First-principles data

Q: What does PBE+D3 give for the lanthanum dodecaboride(0 0 1) surface in Fm-3m, cubic (11.4 Å film)?
A: The work function is 4.88 eV.